R-Nb2O5 in C2/m, +1.5% uniaxial strain along [010], other dimensions held by SevenNet-l3i5 (machine-learned potential) -> strain energy 2.799 meV atom⁻¹, stress along the uniaxial loading direction (positive for tension) 4.036 GPa
orthorhombic InSbSeTe2 in Imm2, #44, (001) biaxial strain, ε∥ = +2.4%, ε⊥ = 0 by PBEsol (remark: doubtful) -> strain energy 11.51 meV atom⁻¹